Task: estimate the DFT (r2SCAN) result for Li10Ca2O7 [P-3m1].
Answer: magnetization M 0.00 μB/atom